tetragonal Y$_{2}$Fe (I4/mmm, no. 139) by r2SCAN+rVV10 => formation energy 0.17 eV/atom
rhombohedral Pb$_{4}$Gd$_{3}$BiO$_{14}$ (R$\bar{3}$m, no. 166) by r2SCAN meta-GGA => magnetic moment 0.32 μB/atom